Calculated properties

Within a mean-field microkinetic model on RPBE//rev-vdW-DF2 (worse than guessing on published processes), the thermal ALD process for NiAl with Ni(CO)4 as the first precursor and AlH(CH3)2 as the second reactant on Al- and Ni-co-terminated NiAl(110) (doses: 10 Pa for 2 s then 100 Pa for 10 s, with 5 s purges) (remark: this model missed its lab check; growth from the precursor alone may be false; the model has no sink for the precursor's carbon, so any that stays limits growth; saturation is unsure, as dense layers rebuild the surface; unlimited, CVD-like growth from an endless supply of gas, off the film's composition, with solid C favoured) is found to have a net Al growth per cycle (400 °C) of 6.0 atoms/nm² and a net Ni growth per cycle (400 °C) of 30 atoms/nm².